formula; theory; d(Mn-Br) to the leaving ligand in the reactant [Å]; overall Wiberg-Mayer bond order between the leaving ligand and the rest of the complex; k_rel (relaxed force constant) of the bond undergoing dissociation [N/m]; q_Bader(leaving ligand) in the reactant [e]; unrelaxed electronic dissociation energy [kJ/mol]
gas-phase reaction MnBr3 → MnBr2 + Br; PBE0-D3(BJ); 2.289; 0.71; 192; -0.48; 206